r2SCAN-D4//ωB97X-D3(BJ) predicts that the gas-phase DEA reaction TeI₃ + e⁻ → TeI₂⁻ + I (remark: not checked against measurements) has a thermochemical onset at 0 K of -1.92 eV.
r2SCAN+rVV10//rev-vdW-DF2 predicts that the reaction WBr5(g) + 2 SiH3N(CH3)2(g) → WSi2(s) + 2 HN(CH3)2(g) + 5/2 Br2(g) + 2 H2(g) (remark: this method missed its lab check, putting depositions too far uphill) has an E_elec(products) − E_elec(reactants) of 2.78 eV, a free energy of reaction, ΔG_r, at 200 °C and a partial pressure of 1 bar for each gas of 0.96 eV, a free energy of reaction, ΔG_r, at 300 °C and a partial pressure of 1 bar for each gas of 0.59 eV and a free energy of reaction, ΔG_r, at 400 °C and a partial pressure of 1 bar for each gas of 0.22 eV.
ωB97M-V//ωB97X-D3(BJ) gives the gas-phase dissociative electron attachment e⁻ + Ru(EtCp)(CO)2 → Ru(EtCp)(CO)⁻ + CO (remark: not checked against measurements) a thermochemical onset at 0 K of 1.05 eV.
DD-PBE0 predicts that a single N-for-O substitution in a low-density model of amorphous InGaZnO₄ at 5.24 g/cm³ (O position with an original first shell of Ga at 1.83 Å, Zn at 1.98 Å and In at 2.05 Å, E_C − E_F = 0, w.r.t. ½N₂ and ½O₂) (remark: a learned potential made the glass; not checked against measurements, and a related check on crystals missed; a single hole may be bound too weakly; one site in one model) has a charged-state formation energy (q = 0) of 4.60 eV.
r2SCAN on r2SCAN+rVV10 geometries predicts that an N atom (bonded to 3 C; one of 2 alike) of gaseous 1,3-dimethylimidazol-2-ylidene (IMe) (single molecule in vacuum) has a ground-state Bader charge of N of -1.36 e and a Bader charge of N with the core hole (hole charge included) of -1.22 e.
r2SCAN+rVV10 predicts that a surface Ni atom (bonded to 6 Al and 4 Ni, and to Al of the adsorbate; 0.2 Å below the adsorbate-free surface's top heavy atom) beside intact adsorbed Al(NMe2)3 on bare NiAl(110) (coverage 1.08 per nm²) has a shortest Ni–Al bond of 2.39 angstrom, a Ni-Al bond length (max) of 2.54 angstrom, a Ni-Ni bond length (min) of 2.75 angstrom, a maximum Ni–Ni bond length of 2.91 angstrom and a bond length between surface Ni and adsorbate Al of 2.37 angstrom.
HSE06//r2SCAN+rVV10 predicts that the reaction 1/2 F2(g) → F(surface) on InP(110) + 8.2 F/nm² (adsorbed on the bare surface) (in-plane supercell area: 1.47 nm2) (remark: r2SCAN+rVV10 missed its lab check on metals; a rebuilt layer, which a real surface needn't reach) has an average ΔE of reaction over the coverage range from zero to the present coverage of -3.34 eV and an average ΔE of reaction over the coverage range from 5.4 per nm² to the present coverage of -3.26 eV.
DD-r2SCAN predicts that N substituting for O in monoclinic hafnium oxide (3-fold Hf-coordinated O site, mean distance 2.08 Å, total magnetic moment 1 μB for q = +4 and 0 μB for q = +3, metastable configuration for q = +4) (remark: it has rearranged away from the named sites; one charge is never the lowest (negative U); the host also self-traps holes; such barriers missed their lab check, and real ones can be far lower) has an activation barrier for capture of a hole at charge +3, Marcus model of 0.01 eV.
r2SCAN+rVV10 gives BF3 adsorbed on hydroxylated monoclinic ZrO2(-111), with 4.5 bridging OH per nm² (coverage 0.75 per nm², intact) (remark: not checked against measurements; a bond of the surface opens) an adsorption energy E_ads (negative = exothermic) of -2.29 eV.
HSE06 hybrid DFT predicts that chlorine substituting for oxygen in amorphous indium gallium zinc oxide (In:Ga:Zn = 2:3:1) (O site originally coordinated by two Ga (1.84, 1.85 Å) and one In (2.16 Å), Fermi level at the CBM, referenced to ½Cl₂ and ½O₂) (remark: a learned potential made the glass; not checked against measurements; one site in one model) has a charged-state formation energy (q = +1) of 2.31 eV.
ωB97M-V/SMD//B3LYP-D4 with no outer waters predicts that the aqueous conversion of [Cd(C2H3N3)(H2O)5]²⁺ (octahedral, singlet, ligand bound by 1 ring N, protonated at ring N) to [Cd(C2H3N3)(H2O)4]²⁺ (trigonal bipyramidal, singlet, ligand bound by 1 ring N, protonated at ring N) (balanced by liquid water; ligand, in any protonation state: 1,2,4-triazole) (remark: not checked against measurements) has a standard Gibbs free energy change at 25 °C of 6.1 kJ mol⁻¹.
B3LYP-D4/C-PCM predicts that the Si–O bond-breaking reaction of Si(OH)₃-OSn(OH)₃ (a molecular model of tin silicate) with HF and H₃O⁺ acting together in water (3 additional explicit water molecules, 1 M preassociated etchant, associative pathway) (remark: this method missed its lab check; the metal has fewer neighbors than in many solids, so may react far more easily than its film; the metal may hold too few waters; forms with a further bridge, which can be much lower, were left out) has a Gibbs free energy at 25 °C of the upper point relative to the lower point (points taken from the ωB97M-V barrier) of 58.7 kJ mol⁻¹.